DFT results

GaN(10-10) with a single F on each outermost Ga and a single H on each outermost N, recoil ejection of GaF from the surface, single 11.17 eV recoil event, entire GaF fragment knocked perpendicularly away from the surface, initially held by 3 Ga–N bonds with its Ga atom 1.60 Å lower than the highest atom, lateral cell area 0.99 nm², 0 K by r2SCAN molecular dynamics → GaF restoring force (t = 11.8 fs) 4.46 eV/Å, GaF restoring force (t = 22.3 fs) 5.28 eV/Å, GaF restoring force (t = 35.8 fs) 5.10 eV/Å, GaF restoring force (t = 53.8 fs) 3.58 eV/Å, GaF restoring force (t = 77.8 fs) 2.28 eV/Å, GaF restoring force (t = 115.3 fs) 0.08 eV/Å